Calculated properties

r2SCAN meta-GGA predicts that wurtzite-derived Mg2SbN3 in Cmc21 (temperature: 300) has a maximum directional lattice thermal conductivity at 300 K from the Boltzmann transport equation with r2SCAN of 47.18 W m-1 K-1, a directionally averaged lattice thermal conductivity κl at 300 K for a monoisotopic composition (Peierls–Boltzmann equation, r2SCAN) of 42.57 W m-1 K-1, a τ_4ph⁻¹/τ_tot⁻¹ for heat-carrying modes (r2SCAN-BTE, T = 300 K) of 2.4 %, a phonon mean-free-path at a normalised accumulated thermal conductivity of 0.5 at 300 K (Peierls–Boltzmann equation, r²SCAN) of 256.3 nm, a BTE-calculated LTC along the a axis at 300 K using r2SCAN of 36.67 W m-1 K-1 and a BTE-calculated b-direction phonon thermal conductivity κph at 300 K in r2SCAN of 39.34 W m-1 K-1.
r2SCAN meta-GGA gives O4 Pa1 Sm1 in P4/mmm, tetragonal (temperature: 300) a maximum directional lattice thermal conductivity at 300 K from the Boltzmann transport equation with r2SCAN of 10.25 W m-1 K-1, a directionally averaged lattice thermal conductivity κl at 300 K for a monoisotopic composition (Peierls–Boltzmann equation, r2SCAN) of 9.46 W m-1 K-1, a τ_4ph⁻¹/τ_tot⁻¹ for heat-carrying modes (r2SCAN-BTE, T = 300 K) of 4.3 %, a phonon mean-free-path at a normalised accumulated thermal conductivity of 0.5 at 300 K (Peierls–Boltzmann equation, r²SCAN) of 13.1 nm, a BTE-calculated LTC along the a axis at 300 K using r2SCAN of 10.25 W m-1 K-1 and a BTE-calculated b-direction phonon thermal conductivity κph at 300 K in r2SCAN of 10.25 W m-1 K-1.